DFT-r2SCAN run on Sr2MgCuZn2 (Ibam) finished: absorption of a small sphere in water (400 to 700 nm) = 28 μm²/μm³, absorption of a small sphere in water (700 to 1350 nm) = 5.3 μm²/μm³
DFT-r2SCAN run on calcium chromium carbide CaCr₄C₄ (I4/m) finished: absorption of a small sphere in water (400 to 700 nm) = 15 μm²/μm³, absorption of a small sphere in water (700 to 1350 nm) = 5.3 μm²/μm³
DFT-r2SCAN run on calcium nickel silicide Ca₂Ni₂Si (Immm) finished: absorption of a small sphere in water (400 to 700 nm) = 24 μm²/μm³, absorption of a small sphere in water (700 to 1350 nm) = 4.4 μm²/μm³
DFT-r2SCAN run on In-Sn compound In₂Sn₇ (P3̄1m) finished: absorption of a small sphere in water (400 to 700 nm) = 4.5 μm²/μm³, absorption of a small sphere in water (700 to 1350 nm) = 1.3 μm²/μm³
DFT-r2SCAN run on Heusler Pd₂HfSn (Fm3̄m) finished: absorption of a small sphere in water (400 to 700 nm) = 15 μm²/μm³, absorption of a small sphere in water (700 to 1350 nm) = 5.1 μm²/μm³
DFT-r2SCAN run on Ta-Fe-Pd compound Ta₂FePd (P4/mmm) finished: absorption of a small sphere in water (400 to 700 nm) = 14 μm²/μm³, absorption of a small sphere in water (700 to 1350 nm) = 3.7 μm²/μm³
DFT-r2SCAN run on molybdenum nickel silicide Mo₉NiSi₆ (I4̄2m) finished: absorption of a small sphere in water (400 to 700 nm) = 12 μm²/μm³, absorption of a small sphere in water (700 to 1350 nm) = 3.1 μm²/μm³
DFT-r2SCAN run on barium iridium tin germanide BaIrSnGe (P4/nmm) finished: absorption of a small sphere in water (400 to 700 nm) = 21 μm²/μm³, absorption of a small sphere in water (700 to 1350 nm) = 5.9 μm²/μm³